Computed values

Si$_{1-x}$Ge$_x$ (x = 0.21875)/Ge, coherently strained to (001)-oriented Si by HSE06+SOC -> ΔE$_c$ (Ge relative to Si$_{0.78125}$Ge$_{0.21875}$) 0.330 eV, ΔE$_v$ (Si$_{0.78125}$Ge$_{0.21875}$ relative to Ge) -0.831 eV, calculated band gap E$_g$ of Si$_{0.78125}$Ge$_{0.21875}$ 0.956 eV, calculated band gap E$_g$ of Ge 0.455 eV
In$_x$Ga$_{1-x}$As (x = 0.3125)/Al$_{0.875}$Ga$_{0.125}$As$_{0.625}$Sb$_{0.375}$, coherently strained to (001)-oriented GaAs by HSE06+SOC -> ΔE$_c$ (Al$_{0.875}$Ga$_{0.125}$As$_{0.625}$Sb$_{0.375}$ relative to In$_{0.3125}$Ga$_{0.6875}$As) 0.419 eV, ΔE$_v$ (In$_{0.3125}$Ga$_{0.6875}$As relative to Al$_{0.875}$Ga$_{0.125}$As$_{0.625}$Sb$_{0.375}$) -0.0896 eV, calculated band gap E$_g$ of In$_{0.3125}$Ga$_{0.6875}$As 0.878 eV, calculated band gap E$_g$ of Al$_{0.875}$Ga$_{0.125}$As$_{0.625}$Sb$_{0.375}$ 1.21 eV
AlP$_{1-x}$Sb$_x$ (x = 0.4375)/GaAs$_{0.75}$P$_{0.125}$Sb$_{0.125}$, coherently strained to (001)-oriented GaAs by HSE06+SOC -> ΔE$_c$ (GaAs$_{0.75}$P$_{0.125}$Sb$_{0.125}$ relative to AlP$_{0.5625}$Sb$_{0.4375}$) 0.0973 eV, ΔE$_v$ (AlP$_{0.5625}$Sb$_{0.4375}$ relative to GaAs$_{0.75}$P$_{0.125}$Sb$_{0.125}$) -0.146 eV, calculated band gap E$_g$ of AlP$_{0.5625}$Sb$_{0.4375}$ 1.23 eV, calculated band gap E$_g$ of GaAs$_{0.75}$P$_{0.125}$Sb$_{0.125}$ 1.19 eV
KTaO$_3$/KTa$_x$Sb$_{1-x}$O$_3$ (x = 0.5), coherently strained to (001)-oriented YInO$_3$ by a dielectric-dependent hybrid+SOC (remark: this method failed a lab check: barrier for electrons) -> ΔE$_c$ (KTa$_{0.5}$Sb$_{0.5}$O$_3$ relative to KTaO$_3$) 0.763 eV
Zn0.75Mg0.25Te/Zn0.75Mg0.25S0.125Te0.875 on ZnTe(001) by HSE06+SOC -> ΔE$_c$ (Zn$_{0.75}$Mg$_{0.25}$S$_{0.125}$Te$_{0.875}$ relative to Zn$_{0.75}$Mg$_{0.25}$Te) -0.167 eV, ΔE$_v$ (Zn$_{0.75}$Mg$_{0.25}$Te relative to Zn$_{0.75}$Mg$_{0.25}$S$_{0.125}$Te$_{0.875}$) 0.0832 eV, calculated band gap E$_g$ of Zn$_{0.75}$Mg$_{0.25}$Te 2.14 eV, calculated band gap E$_g$ of Zn$_{0.75}$Mg$_{0.25}$S$_{0.125}$Te$_{0.875}$ 2.06 eV
In$_x$Ga$_{1-x}$P (x = 0.5)/In$_{0.1875}$Al$_{0.1875}$Ga$_{0.625}$P, coherently strained to (001)-oriented GaAs by HSE06+SOC -> ΔE$_c$ (In$_{0.1875}$Al$_{0.1875}$Ga$_{0.625}$P relative to In$_{0.5}$Ga$_{0.5}$P) -0.0244 eV, ΔE$_v$ (In$_{0.5}$Ga$_{0.5}$P relative to In$_{0.1875}$Al$_{0.1875}$Ga$_{0.625}$P) -0.00160 eV, calculated band gap E$_g$ of In$_{0.5}$Ga$_{0.5}$P 1.94 eV, calculated band gap E$_g$ of In$_{0.1875}$Al$_{0.1875}$Ga$_{0.625}$P 1.91 eV
InAs/GaAs$_{1-x}$Sb$_x$ (x = 0.875), coherently strained to (001)-oriented InAs by HSE06+SOC -> ΔE$_c$ (GaAs$_{0.125}$Sb$_{0.875}$ relative to InAs) 0.730 eV, ΔE$_v$ (InAs relative to GaAs$_{0.125}$Sb$_{0.875}$) -0.542 eV, calculated band gap E$_g$ of InAs 0.300 eV, calculated band gap E$_g$ of GaAs$_{0.125}$Sb$_{0.875}$ 0.487 eV
In0.6875Ga0.3125As0.4375P0.5625/In0.4375Al0.1875Ga0.375As0.375P0.625 on InP(001) by HSE06+SOC -> ΔE$_c$ (In$_{0.4375}$Al$_{0.1875}$Ga$_{0.375}$As$_{0.375}$P$_{0.625}$ relative to In$_{0.6875}$Ga$_{0.3125}$As$_{0.4375}$P$_{0.5625}$) 0.320 eV, ΔE$_v$ (In$_{0.6875}$Ga$_{0.3125}$As$_{0.4375}$P$_{0.5625}$ relative to In$_{0.4375}$Al$_{0.1875}$Ga$_{0.375}$As$_{0.375}$P$_{0.625}$) 0.0365 eV, calculated band gap E$_g$ of In$_{0.6875}$Ga$_{0.3125}$As$_{0.4375}$P$_{0.5625}$ 0.994 eV, calculated band gap E$_g$ of In$_{0.4375}$Al$_{0.1875}$Ga$_{0.375}$As$_{0.375}$P$_{0.625}$ 1.35 eV
MgS/Hg$_x$Mg$_{1-x}$S (x = 0.25), coherently strained to (001)-oriented ZnSe by HSE06+SOC -> ΔE$_c$ (Hg$_{0.25}$Mg$_{0.75}$S relative to MgS) -1.02 eV, ΔE$_v$ (MgS relative to Hg$_{0.25}$Mg$_{0.75}$S) -0.642 eV, calculated band gap E$_g$ of MgS 4.54 eV, calculated band gap E$_g$ of Hg$_{0.25}$Mg$_{0.75}$S 2.88 eV
InAs/AlAs$_{1-x}$Sb$_x$ (x = 0.75), coherently strained to (001)-oriented GaSb by HSE06+SOC -> ΔE$_c$ (AlAs$_{0.25}$Sb$_{0.75}$ relative to InAs) 1.22 eV, ΔE$_v$ (InAs relative to AlAs$_{0.25}$Sb$_{0.75}$) -0.101 eV, calculated band gap E$_g$ of InAs 0.263 eV, calculated band gap E$_g$ of AlAs$_{0.25}$Sb$_{0.75}$ 1.38 eV
Al0.25Ga0.75As0.5625P0.375Sb0.0625/In0.125Al0.6875Ga0.1875P on GaAs(001) by HSE06+SOC -> ΔE$_c$ (In$_{0.125}$Al$_{0.6875}$Ga$_{0.1875}$P relative to Al$_{0.25}$Ga$_{0.75}$As$_{0.5625}$P$_{0.375}$Sb$_{0.0625}$) -0.448 eV, ΔE$_v$ (Al$_{0.25}$Ga$_{0.75}$As$_{0.5625}$P$_{0.375}$Sb$_{0.0625}$ relative to In$_{0.125}$Al$_{0.6875}$Ga$_{0.1875}$P) 0.613 eV, calculated band gap E$_g$ of Al$_{0.25}$Ga$_{0.75}$As$_{0.5625}$P$_{0.375}$Sb$_{0.0625}$ 1.76 eV, calculated band gap E$_g$ of In$_{0.125}$Al$_{0.6875}$Ga$_{0.1875}$P 1.93 eV
Zn$_x$Cd$_{1-x}$Se (x = 0.1875)/Cd$_{0.5}$Mg$_{0.5}$S$_{0.25}$Se$_{0.4375}$Te$_{0.3125}$, coherently strained to (001)-oriented InP by HSE06+SOC -> ΔE$_c$ (Cd$_{0.5}$Mg$_{0.5}$S$_{0.25}$Se$_{0.4375}$Te$_{0.3125}$ relative to Zn$_{0.1875}$Cd$_{0.8125}$Se) 0.570 eV, ΔE$_v$ (Zn$_{0.1875}$Cd$_{0.8125}$Se relative to Cd$_{0.5}$Mg$_{0.5}$S$_{0.25}$Se$_{0.4375}$Te$_{0.3125}$) -0.124 eV, calculated band gap E$_g$ of Zn$_{0.1875}$Cd$_{0.8125}$Se 1.46 eV, calculated band gap E$_g$ of Cd$_{0.5}$Mg$_{0.5}$S$_{0.25}$Se$_{0.4375}$Te$_{0.3125}$ 1.90 eV
GaAs0.0625P0.9375/Al0.75Ga0.25P0.5625Sb0.4375 on In0.375Al0.625P(001) by HSE06+SOC -> ΔE$_c$ (Al$_{0.75}$Ga$_{0.25}$P$_{0.5625}$Sb$_{0.4375}$ relative to GaAs$_{0.0625}$P$_{0.9375}$) -0.0298 eV, ΔE$_v$ (GaAs$_{0.0625}$P$_{0.9375}$ relative to Al$_{0.75}$Ga$_{0.25}$P$_{0.5625}$Sb$_{0.4375}$) -0.429 eV, calculated band gap E$_g$ of GaAs$_{0.0625}$P$_{0.9375}$ 1.68 eV, calculated band gap E$_g$ of Al$_{0.75}$Ga$_{0.25}$P$_{0.5625}$Sb$_{0.4375}$ 1.23 eV
In$_{0.3125}$Ga$_{0.6875}$As$_{0.875}$Sb$_{0.125}$/Al$_x$Ga$_{1-x}$As (x = 0.1875), coherently strained to (001)-oriented GaAs by HSE06+SOC -> ΔE$_c$ (Al$_{0.1875}$Ga$_{0.8125}$As relative to In$_{0.3125}$Ga$_{0.6875}$As$_{0.875}$Sb$_{0.125}$) 0.398 eV, ΔE$_v$ (In$_{0.3125}$Ga$_{0.6875}$As$_{0.875}$Sb$_{0.125}$ relative to Al$_{0.1875}$Ga$_{0.8125}$As) 0.453 eV, calculated band gap E$_g$ of In$_{0.3125}$Ga$_{0.6875}$As$_{0.875}$Sb$_{0.125}$ 0.684 eV, calculated band gap E$_g$ of Al$_{0.1875}$Ga$_{0.8125}$As 1.53 eV
SrSnO$_3$/SrTi$_x$Ge$_{1-x}$O$_3$ (x = 0.25), coherently strained to (001)-oriented AgTaO$_3$ by a dielectric-dependent hybrid+SOC (remark: this method failed a lab check: barrier for electrons) -> ΔE$_c$ (SrTi$_{0.25}$Ge$_{0.75}$O$_3$ relative to SrSnO$_3$) 0.274 eV
MgSe0.3125Te0.6875/CdS0.3125Se0.125Te0.5625 on MgSe0.3125Te0.6875(001) by HSE06+SOC -> ΔE$_c$ (CdS$_{0.3125}$Se$_{0.125}$Te$_{0.5625}$ relative to MgSe$_{0.3125}$Te$_{0.6875}$) -1.13 eV, ΔE$_v$ (MgSe$_{0.3125}$Te$_{0.6875}$ relative to CdS$_{0.3125}$Se$_{0.125}$Te$_{0.5625}$) -0.448 eV, calculated band gap E$_g$ of MgSe$_{0.3125}$Te$_{0.6875}$ 2.81 eV, calculated band gap E$_g$ of CdS$_{0.3125}$Se$_{0.125}$Te$_{0.5625}$ 1.23 eV